Simulation summary

Q: What does r2SCAN meta-GGA give for AlTiIr2 [I4/mmm]?
A: The centroid of the Ir-projected phonon DOS is 124 cm^-1, the centroid of the Ti-projected phonon DOS is 253 cm^-1 and the centroid of the Al-projected phonon DOS is 298 cm^-1.

Task: estimate the r2SCAN meta-GGA result for Cr4CuAgSe8 [F-43m] (300 K).
Answer: 3rd-order/2nd-order force ratio in percent for thermal displacements with classical statistics 20, percentage contribution of four-phonon processes to the scattering of heat-carrying phonons 7 and Wigner coherence term as a percentage of total κL 3

Task: estimate the HSE06 + SOC result for electron transport in potassium chloropalladite [P4/mmm].
Answer: Seebeck coefficient (1e+18 cm⁻³ doping, 600 K) -643 μV K⁻¹, Seebeck coefficient (1e+19 cm⁻³ doping, 600 K) -445 μV K⁻¹, Seebeck coefficient (1e+20 cm⁻³ doping, 600 K) -253 μV K⁻¹ and Seebeck coefficient (1e+21 cm⁻³ doping, 600 K) -88 μV K⁻¹

Task: estimate the r2SCAN meta-GGA result for HfTiO4 [P2/c] (at 600 K).
Answer: lattice component of thermal conductivity (κl) 2.9 W/mK, isotope-pure lattice thermal conductivity (LTC) 2.9 W/mK, κL at 100 nm grain size 2.6 W/mK, lattice heat diffusivity 0.81 mm²/s, constant-volume volumetric heat capacity ρc_v 3.62 MJ/(m³ K) and heat-capacity-weighted phonon–phonon linewidth in per cent of frequency 6.1

Q: What does r2SCAN meta-GGA give for strontium monoaluminate [C2]?
A: The spontaneous polarization is 4.8 μC cm⁻², the upper limit of the energy barrier to polarisation reversal is 28.0 meV per atom, the upper limit on the depth of the polar energy well is 28.0 meV per atom, the upper bound on the ideal switching field is 135 MV/cm and the energy of the nonpolar reference structure relative to the polar phase is 28.0 meV per atom.

Q: What does r2SCAN meta-GGA give for LaAgOS [P4bm]?
A: The spontaneous polarization is 6.0 μC cm⁻², the upper limit of the energy barrier to polarisation reversal is 3.6 meV per atom, the upper limit on the depth of the polar energy well is 0.4 meV per atom, the upper bound on the ideal switching field is 16.3 MV/cm and the energy of the nonpolar reference structure relative to the polar phase is 0.4 meV per atom.

Q: What does r2SCAN meta-GGA give for Pr4O4Se3 [Amm2] (remark: signs depend on the cell's orientation)?
A: The Pockels tensor component r51 (electronic part) is 2.99 pm/V, the Pockels tensor component r13 (electronic part) is 1.32 pm/V, the Pockels tensor component r33 (electronic part) is 0.39 pm/V, the Pockels tensor component r23 (electronic part) is 0.00 pm/V and the Pockels tensor component r42 (electronic part) is 0.00 pm/V.

Q: What does r2SCAN meta-GGA give for lutetium scandium oxide [P6_3cm] (600 K)?
A: The lattice thermal conductivity κL of an individual 100 nm crystallite along the a axis is 3.7 W/mK, the κL along b in a single 100 nm grain is 3.7 W/mK and the κL ∥ c (within one 100 nm grain) is 2.8 W/mK.